DFT results

- C8H6CuN3 (space group P21/c): r²SCAN+rVV10 principal component of the electric field gradient at the copper site 16.0 ×10²¹ V/m², copper electric field gradient (EFG) asymmetry parameter 0.35, magnitude of e²qQ/h at the Cu site 85.4 MHz, highest NQR transition frequency for Cu 43.6 MHz
- MnNpBr5 (manganese neptunium bromide) (space group C2/c): r²SCAN+U+rVV10 shifted to the HSE06 gap static refractive index n(0) 1.79, high-frequency dielectric constant 3.22, index of refraction at 589 nm 1.83, long-wavelength refractive-index anisotropy 0.059, refractive-index anisotropy at 589 nm 0.070, constringence 29
- TiCrPt6 (space group P4/mmm): r²SCAN first-neighbor distance r(Pt–Pt) 2.74 angstrom, NN Ti–Pt separation 2.74 angstrom, NN Cr–Pt separation 2.76 angstrom
- Ti4ZnC3 (titanium zinc carbide) (space group P63/mmc): r²SCAN formation energy from the elements -0.8 eV atom⁻¹
- Sc2PdAl3 intermetallic (space group P63/mmc): r²SCAN magnitude of e²qQ/h at the Pd site 30.5 MHz, highest NQR transition frequency for Pd 9.14 MHz, principal component of the electric field gradient at the aluminum site -0.96 ×10²¹ V/m², aluminum electric field gradient (EFG) asymmetry parameter 0.66, magnitude of e²qQ/h at the Al site 3.42 MHz, highest NQR transition frequency for Al 0.957 MHz
- Ba5SiSb2 (space group Pnma): r²SCAN+rVV10 volume per atom 40 Å³/atom
- Ni3Bi2 intermetallic (space group P-3m1): r²SCAN+rVV10 per-atom electron population of the occupied Ni(3d) states 8.9, band center ε_3d − E_F of occupied Ni states -1.85 eV, per-atom electron population of the occupied Bi(6s) states 1.9, band center ε_6s − E_F of occupied Bi states -11.09 eV, per-atom electron population of the occupied Bi(6p) states 3.3, band center ε_6p − E_F of occupied Bi states -3.28 eV
- ZrNi2Cu intermetallic (space group Pmmn): r²SCAN principal component of the electric field gradient at the zirconium site 2.47 ×10²¹ V/m², zirconium electric field gradient (EFG) asymmetry parameter 0.11, magnitude of e²qQ/h at the Zr site 10.5 MHz, highest NQR transition frequency for Zr 3.14 MHz, principal component of the electric field gradient at the nickel site -0.89 ×10²¹ V/m², nickel electric field gradient (EFG) asymmetry parameter 0.29
- La4Fe intermetallic (space group Fdd2): r²SCAN net magnetic moment μ 0.0 μB per atom
- SrScGa4 (space group P6/mmm): r²SCAN reflectance (λ = 450 nm) 41 %, reflectance (λ = 550 nm) 45 %, reflectance (λ = 633 nm) 46 %, reflectance (λ = 650 nm) 46 %
- Na2CaIrCl8 (sodium calcium iridium chloride) (space group P2/m): r²SCAN+rVV10 E(VB) − E(VB−1) in the spin channel of the valence-band maximum 0.16 eV
- Cs2TiSe2S (space group P-1): r²SCAN+rVV10 calculated minimum direct energy gap 1.49 eV
- RuTeSe (space group Fdd2): HSE06 calculated minimum direct energy gap 1.16 eV, calculated band gap with SOC 0.96 eV, calculated spin-orbit-corrected direct band-gap energy 1.09 eV
- TbPdSn intermetallic (space group Pnma): r²SCAN bare Drude plasma energy 3.75 eV, minimum unscreened plasma energy over polarizations 3.48 eV, ħω of the lowest plasmon 13.75 eV, total solar absorptance of an opaque surface 50 %, visible light transmission (VLT) through a 10 nm film 37 %, spectral extent of optical hyperbolicity 0.00 eV
- TaNbW4Mo2 intermetallic (space group P-4m2): r²SCAN mean net atomic charge of Ta from Bader analysis 0.75 e, mean net atomic charge of Nb from Bader analysis 0.77 e, mean net atomic charge of W from Bader analysis -0.33 e, mean net atomic charge of Mo from Bader analysis -0.09 e
- iron palladium (FePd) (space group P4/nmm): r²SCAN DOS at the Fermi level 0.61 per eV per atom